Calculations on Sr$_{3}$PbPo$_{3}$Te in Pm$\bar{3}$m, No. 221 with r2SCAN+rVV10 yield a D$_{calc}$ of 6.65 g/cc and an E$_{coh}$ per atom of 3.80 eV/atom.
Calculations on GdFe$_{3}$Si$_{2}$ in P6/mmm, No. 191 with DFT-r2SCAN yield a shear modulus μ of 79 GPa and a Young's modulus E of 198 GPa.
Calculations on ZrMnB$_{4}$ in P6/mmm, No. 191 with DFT-r2SCAN yield an E$_{form}$ of -0.67 eV/atom.
Calculations on Mo$_{2}$SiO$_{5}$ in P$\bar{1}$, No. 2 with DFT-r2SCAN yield a maximum local magnetic moment of 1.34 μB and a magnetisation μ$_{0M}$ of 0.00 T.
With r2SCAN+rVV10, we obtain for the (10$\bar{1}$4) surface plane of TlSbS$_{2}$ in R$\bar{3}$m, No. 166 a surface energy γ of 0.28 J/m².
Calculations on PdInF$_{5}$ in C222$_{1}$, No. 20 with DFT-r2SCAN yield a D$_{calc}$ of 5.33 g/cc, an energy above the convex hull of competing phases of 41 meV atom⁻¹ and an E$_{coh}$ per atom of 3.72 eV/atom.
Calculations on Be$_{2}$O(CN$_{2}$) in P$\bar{4}$m2, No. 115 with DFT-r2SCAN yield a calculated band gap E$_{g}$ of 4.32 eV.
Calculations on Ti8VCr3Sn4 in P-43m with DFT-r2SCAN yield an energy above the convex hull of competing phases of 20 meV atom⁻¹ and a DOS at E$_{F}$ of 0.41 per eV per atom.
With DFT-r2SCAN, we obtain for Ag$_{2}$ZnRuO$_{4}$ in C2/m, No. 12 an E$_{form}$ of -0.69 eV/atom.
With r2SCAN+rVV10, we obtain for FeBSe$_{3}$ in R$\bar{3}$, No. 148 (remark: the magnetic order is undecided) a total magnetic moment per atom of 0.00 μB/atom.
Calculations on ScRe$_{2}$CoB$_{3}$ in Cmcm, No. 63 with DFT-r2SCAN yield an atomic volume of 10.4 A^3/atom.
Calculations on BaCuFeO3 in Pna21 with r2SCAN+U yield an atomic volume of 18.2 A^3/atom.
Calculations on SrCaMoO5 in I4/mmm with DFT-r2SCAN yield a total magnetic moment per atom of 0.00 μB/atom.
Calculations on SiI$_{4}$ in Pa$\bar{3}$, No. 205 with DFT-r2SCAN yield a total magnetic moment per atom of 0.00 μB/atom.
With r2SCANh, we obtain for Cs$_{5}$AuSn$_{4}$ in R$\bar{3}$, No. 148 a total magnetic moment per atom of 0.00 μB/atom.
Calculations on the (10$\bar{1}$0) surface plane of D019 Fe$_{3}$Sn with DFT-r2SCAN yield a surface energy γ of 1.18 J/m².